First-principles data

When a Zn atom (bonded to 4 O; 1.87 Å from the defect) at an O vacancy (charge +2; the missing O was bonded to 1 In, 1 Ga and 2 Zn; nearest metals Zn at 1.9 Å, Ga at 2.0 Å, Zn at 2.4 Å, In at 2.5 Å and Ga at 3.2 Å) in InGaZnO4 in the amorphous phase is calculated with HSE06 on r2SCAN geometries (remark: such values missed their lab check; a learned potential made the glass), the C_Q(⁶⁷Zn) is 20.9 MHz.

We ran transition-state theory on r2SCAN+rVV10 on the reaction S-S + H2O → S-OH + H-S of one molecule with one S-S bond in GeS2 glass (at one 2.05 Å bond picked for a low product, with the attacked S bonded to 2 S, and the leaving S to 1 S and 1 Ge at an angle of 98° to the bond) (remark: not checked against measurements; a learned potential made the glass; no tunnelling or back reaction) and found that its log10 of the frequency factor in s⁻¹ at 25 °C, zero-point term included is 12.3, its log10(k/s⁻¹) at 400 °C, with the molecule already next to the bond is -5.5, its log₁₀ of the pseudo-first-order rate constant per bond in s⁻¹, in equilibrium with gas at 1 bar and 400 °C is -8.9, its log10 of the frequency factor in s⁻¹ at 400 °C, zero-point term included is 11.3, its log10(k/s⁻¹) at 900 °C, with the molecule already next to the bond is 1.3 and its log₁₀ of the pseudo-first-order rate constant per bond in s⁻¹, in equilibrium with gas at 1 bar and 900 °C is -3.0.

We ran PBEsol on HSE06 geometries on B on Al's site next to C on N's site in wurtzite AlN (space group P63mc) (charge 0, spin 1/2, about C1 symmetry, nucleus: Al with 3 N at 1.87 to 1.88 Å and 1 C at 2.10 Å, 2.1 Å from the atom with the most spin) and found that its quadrupole coupling constant CQ(²⁷Al) is 9.41 MHz and its Voronoi spin population of the atom is 0.078 electrons.

We ran r2SCAN on Ge migration in bulk fcc Rh (remark: this method missed its lab check) and found that its Q (formation + migration) is 3.08 eV.

When the (Zn_Ga–V_N) defect complex in hexagonal GaN (charge +1, spin 1/2, about Cs symmetry, nucleus: Ga with 3 N at 1.90 Å, with the most spin, mean of 2 alike) is calculated with DD-PBE0 on HSE06 geometries (remark: this charge is never the stable one; the isotropic part lacks core polarization), the A_iso(⁶⁹Ga) is 146 MHz and the ⁶⁹Ga anisotropic hyperfine parameter b (A∥ = a + 2b) is 33.9 MHz.

We ran r2SCAN+rVV10 on a single F adatom on monolayer 1T-ZrS2 (remark: may depend on the cell and k-mesh) and found that its minimum adatom–Zr distance in the ground-state adsorption geometry is 1.92 angstrom, its adsorption height at the most stable site, measured from the clean surface's topmost atom is 1.41 angstrom, its Bader charge in the most favourable adsorption site is -0.67 e and its size of the adatom's Hirshfeld spin moment at its lowest-energy binding site is 0.00 Bohr magnetons.

We ran HSE06 on the (F_O–F_O) defect complex in bixbyite Y2O3 (charge +1, spin 1/2, about C1 symmetry, nucleus: Y with 4 O at 2.19 to 2.30 Å and 2 F at 2.32 to 2.42 Å, with the most spin) (remark: hardly checked against measurements for such a metal; this charge is never the stable one; the orbital term is left out, and may be large; the isotropic part lacks core polarization) and found that its ⁸⁹Y isotropic hyperfine coupling constant is -43.8 MHz and its ⁸⁹Y dipolar hyperfine coupling constant T (A∥ = A_iso + 2T) is -4.20 MHz.

We ran HSE06 on the (S_C–S_C) defect complex in C (space group Fd-3m, No. 227) (most favourable atomic arrangement for each defect charge) and found that its algebraically smallest eigenvalue of Pij, the elastic dipole tensor, in the +2 charge state with EF at the valence-band edge (positive if the crystal expands) is 47.6 eV, its P2 (principal elastic dipole components ordered P1 ≤ P2 ≤ P3, positive = expansive), q = +2, EF = E_VBM is 47.6 eV and its most positive principal value of the elastic dipole tensor for charge state +2, Fermi level pinned at the VBM (positive for an expansive defect) is 57.2 eV.

We ran r2SCAN+rVV10 on the etch step (*Ge)(*GeH)2Ge(OCH3) + HF(g) → (*Ge)(*GeH)GeF(OCH3) + *GeH2 (HF breaking the Ge-Ge chain bond) on Ge(110) with a monolayer of H (one on each outermost Ge atom) (1.36 nm² supercell) and found that its new Ge-F bond length in the product is 1.78 angstrom and its new Ge-H bond length in the product is 1.54 angstrom.

When the exit-channel complex of the gas-phase Al(CH3)2Cl + SiF4 → Al(CH3)ClF + SiF3CH3 ligand exchange (multiplicity = 1) is calculated with r2SCAN-D4//ωB97X-D3(BJ) (remark: not checked against measurements), the relative enthalpy at 298 K (vs. separated reactants) is -112.2 kJ/mol.

When a C atom (bonded to 3 H and N; one of 4 alike) of intact adsorbed SiMe2(NMe2)2 on fluorine-terminated (101) surface of α-cristobalite SiO2 with 4.9 F atoms/nm² (adsorbate coverage of 0.61 per nm²) is calculated with PBEsol ΔSCF on r2SCAN+rVV10 geometries (remark: its lab check passed, but had no case like this), the C 1s BE (vs. E_vac of the adsorbate-free surface, one-point calibration to experiment) is 291.81 eV.

When the substitutional-interstitial Mn-N pair (Mn on the Mo site) in Mo (space group Im-3m, No. 229) (separated by 3.52 Å, 2 host atoms adjacent to both, 6 Mo around N, 108-site supercell) is calculated with PBEsol on rescaled r2SCAN geometries (remark: not checked against measurements; the functionals find different magnetic states; the interaction reaches far, so further shells and periodic images may matter), the binding energy (positive for attraction) is 0.097 eV.

We ran r2SCAN+rVV10 on the ligand transfer F* + GaCl3 → Cl* + GaFCl2, which hands Cl to a top Al atom (originally bonded to 3 O and 3 F) on fluorinated α-Al2O3(0001), θ(F) = 15.3 nm⁻² (surface unit cell of 1.37 nm²) (remark: a surface atom is also pulled from its site; the product has a lower form) and found that its new Cl–Al bond length in the product is 2.05 angstrom.

When an O atom (bonded to 1 In and 2 Ga; 3.11 Å from the defect) at an O vacancy (charge 0; the missing O was bonded to 2 In and 2 Ga; nearest metals Ga at 1.7 Å, In at 1.9 Å, Ga at 2.6 Å, In at 2.7 Å and Ga at 3.6 Å) in amorphous In-Ga-Zn oxide (In:Ga:Zn = 2:3:1) is calculated with r2SCAN (remark: not checked against measurements; a learned potential made the glass; with the core hole its sign may differ), the O 1s BE shift (initial state only) vs. mean O BE of the defect-free film is -0.27 eV and the initial-state O 1s core-level binding energy shift relative to the same atom in the defect-free structure is -0.15 eV.

When an O atom (bonded to 2 In and 2 Zn; 2.87 Å from the defect) at an O vacancy (charge +2; the missing O was bonded to 2 In and 2 Zn; nearest metals In at 2.1 Å, Zn at 2.2 Å, In at 2.6 Å, Zn at 2.8 Å and In at 3.4 Å) in amorphous oxide with a metal composition of In:Ga:Zn = 5:1:3 is calculated with LAK on r2SCAN geometries (remark: such values missed their lab check; a learned potential made the glass; the sign means little, as η is near 1), the oxygen-17 quadrupolar coupling C_Q is 2.22 MHz.

When the (Li_Ga–H_i) defect complex in monoclinic Ga2O3 (at the Ga site with 4 O neighbors (average distance 1.84 Å), spin moment 1 μB in the 0 charge state and 0 μB in the -1 charge state) is calculated with DD-r2SCAN, the total mass-weighted distortion ΔQ (0/-1) is 2.38 amu^½ Å and the largest atom displacement on changing charge state, 0/-1 is 0.20 angstrom.

We ran RPBE on rescaled r2SCAN geometries on an additional C atom in a-Ti35Si22N43 (single cell, highest saddle of the easiest percolating path, neighbours Si 1.79, Si 1.94, Ti 1.94 Å, no ZPE) (remark: not checked against measurements; for H in metallic glasses such barriers are mostly above the measured ones; a learned potential made the glass) and found that its activation energy of permeability per atom relative to diamond is 1.87 eV.

We ran G0W0@ωB97X-D3(BJ)//ωB97X-D3(BJ) on gaseous TiCpH (name: (cyclopentadienyl)hydridotitanium) (remark: not checked against measurements) and found that its BE of occupied level 7 (levels counted from the highest, degeneracies grouped) is 13.7 eV, its BE of occupied level 8 (levels counted from the highest, degeneracies grouped) is 14.2 eV, its BE of occupied level 9 (levels counted from the highest, degeneracies grouped) is 18.0 eV, its BE of occupied level 10 (levels counted from the highest, degeneracies grouped) is 18.4 eV, its BE of occupied level 11 (levels counted from the highest, degeneracies grouped) is 22.9 eV and its BE of occupied level 12 (levels counted from the highest, degeneracies grouped) is 27.3 eV.

We ran rev-vdW-DF2 on an isolated Ir atom on a MoS2 monolayer under 3% in-plane biaxial tensile strain (remark: the same calculation in r2SCAN+rVV10 missed its lab check on metal adatoms) and found that its atomic adsorption energy with respect to the isolated atom (negative means binding) is -3.642 eV.

When the reaction Co(CO)4* → Co(CO)3* + CO* on Al/Co-terminated CoAl(110) precovered with 14.3 Al per nm² (0.91 nm² cell) is calculated with harmonic transition-state theory on r2SCAN+rVV10//rev-vdW-DF2 (remark: the same calculation in rev-vdW-DF2 missed its lab check on clean surfaces' barriers; the surface itself rearranges; no saddle was found on the path; the slab's lower magnetic state isn't used; may be too fast, as any rise to the separated fragments isn't counted), the log10 kf(200 °C) in s⁻¹ is 6.6, the log10 kf(300 °C) in s⁻¹ is 7.5, the log10 kf(400 °C) in s⁻¹ is 8.1 and the reactive sticking coefficient at 300 °C (log10) is 0.0.

When Ni 6-mer on clean Si(100) reconstructed p(2×2) with buckled dimers (most stable of the structures adsorbed flat) is calculated with r2SCAN+rVV10 (remark: may include a change of the surface itself; an atom lies within the surface; the lowest form lies wholly beneath the top layer; the flat form isn't level), the min. d(Ni–Ni), intracluster is 2.46 angstrom, the distance to the nearest surface Si atom is 2.24 angstrom, the cluster net charge from Bader analysis is -2.11 e, the ms of the cluster (Hirshfeld, net) is 0.0 Bohr magnetons and the cluster adhesion energy referenced to the unrelaxed gas-phase cluster in its supported shape (positive means bound) is 20.73 eV.

When a Zn atom (bonded to 5 O; to 6 O without the defect; 2.30 Å from the defect) at an O vacancy holding one H (charge -1; as H on metal; the missing O was bonded to 4 Zn; nearest metals Zn at 1.7 Å, Zn at 1.8 Å, Zn at 2.3 Å, Zn at 3.2 Å and Zn at 3.4 Å) in a-InZnO (In:Zn = 1:2) is calculated with r2SCAN (remark: such values missed their lab check; a learned potential made the glass; it may ionize in a larger cell; metals trap two of the electrons, and in HSE06 such forms are almost never as stable as charge +1; includes a lasting rearrangement of the glass), the C_Q(⁶⁷Zn) is -21.4 MHz and the electric field gradient asymmetry parameter is 0.25.

We ran r2SCAN+rVV10 on charge-compensated Ga-doped tetragonal Hf0.25Zr0.75O2 (P42/nmc) with Ga on 12.5% of cation sites and vacancies on 3.12% of O sites (fully relaxed, single Zr21Hf7Ga4O62 SQS) (remark: the tetragonal cell is distorted, and is tetragonal only on average) and found that its effective coordination number of O is 3.2 and its mean O bond length is 2.107 angstrom.

We ran rev-vdW-DF2 on solid Ti(C12H21Si)2(NH2) (C12H21Si has SMILES Cc1c(C)c([Si](C)(C)C)[c-](C)c1C) (molecular crystal, space group P-1, 2 formula units per primitive cell) and found that its mean Ti–N bond distance is 1.955 angstrom, its mean Ti–C bond distance is 2.404 angstrom, its shortest non-bonded C...H distance between molecules is 2.61 angstrom, its shortest intermolecular H···H distance is 2.13 angstrom and its shortest intermolecular C···C distance is 3.46 angstrom.

When a (100)-cut slab of alpha-PbO2-type TiO2 (Pbcn) with 6 cationic layers and vacuum on both sides (top and bottom surfaces each with 1 HF added per 27 Å², Miller indices of the 4.5 × 5.5 × 4.9 Å cell) is calculated with r2SCAN+rVV10 (remark: not checked against measurements; sensitive to the arrangement of H), the absolute vacuum-level difference between the two surfaces is 0.01 eV and the ionization energy shift with respect to the bare film (referenced to the bulk band edge, average of both faces) is 0.14 eV.

We ran r2SCAN+rVV10 on wurtzite GaN with Ca on 25% of the cation sites and Nb on 12.5% of the cation sites (stress-free, one quasi-random Ga30Ca12Nb6N48 cell) and found that its mean Born effective charge of nitrogen at right angles to the c axis is -2.80 e and its average Born effective charge of N along the c axis is -2.80 e.

We ran r2SCAN+rVV10 on a single Y atom adsorbed on Pt(111) (remark: the program warned about an electronic state) and found that its minimum adatom–Pt distance at the TS of the lowest-barrier hop is 2.55 angstrom, its adatom z coordinate at the saddle point of the easiest hop, with the clean surface's topmost atom at z = 0 is 2.06 angstrom, its Bader charge at the saddle point of the lowest-barrier hop is 1.69 e and its unsigned Hirshfeld spin moment of the adatom in the transition state for the easiest hop is 0.00 Bohr magnetons.

When an O atom (bonded to 3 Ga; 2.76 Å from the defect) at interstitial H (charge -1; as H on metal; nearest metals Zn at 1.6 Å, Ga at 1.8 Å, Ga at 2.7 Å, Ga at 2.8 Å and Ga at 2.8 Å) in a-GaZnO (Ga:Zn = 5:1) is calculated with HSE06 on r2SCAN geometries (remark: such values missed their lab check; a learned potential made the glass; usually not the lowest form at this charge), the oxygen-17 quadrupolar coupling C_Q is 6.24 MHz.

When an O atom (bonded to 4 In; 2.57 Å from the defect) at an O vacancy holding one H (charge -1; as H on metal; the missing O was bonded to 3 In and 1 Ga; nearest metals In at 1.8 Å, Ga at 1.9 Å, In at 2.4 Å, In at 2.8 Å and In at 3.4 Å) in amorphous oxide with a metal composition of In:Ga:Zn = 10:1:1 is calculated with LAK on r2SCAN geometries (remark: such values missed their lab check; a learned potential made the glass; it may ionize in a larger cell; metals trap two of the electrons, and in HSE06 such forms are almost never as stable as charge +1), the oxygen-17 quadrupolar coupling C_Q is -3.35 MHz.

When SiH3N(CH3)2* → N(CH3)2* + SiH3* on tetragonal WSi2(112) (Si-terminated) with 6.4 Br/nm² preadsorbed (1.24 nm² surface supercell) is calculated with RPBE//rev-vdW-DF2 (remark: the layer has a lower arrangement that the search missed; the surface itself rearranges), the ETS relative to the gas-phase reactant is 3.56 eV.

When a short-circuited TiN(111)/HfO2(001)/TiN(111) capacitor with a polar Pca2_1 film and Ti-terminated electrodes (8 cation planes thick, rock-salt TiN strained to fit the film, abrupt single-domain model, polarization counted from cubic fluorite, with 1/2 O added and 1/2 H added for each outermost cation at its top interface, polarized away from the top interface) is calculated with r2SCAN+rVV10 (remark: not checked against measurements), the out-of-plane polarization ratio P_mid-film/P_bulk is 101 %.

When solid Ir(C9H15O2)3 (C9H15O2 has SMILES CCCCC(C(C)=O)=C(C)[O-]) (P-1 molecular solid, 2 f.u. in each primitive cell, hypothetical packing borrowed from the analogous cobalt compound) is calculated with rev-vdW-DF2, the mean Ir–O bond distance is 2.011 angstrom, the shortest non-bonded C...H distance between molecules is 2.62 angstrom, the shortest non-bonded O...H distance between molecules is 2.37 angstrom and the shortest intermolecular H···H distance is 2.14 angstrom.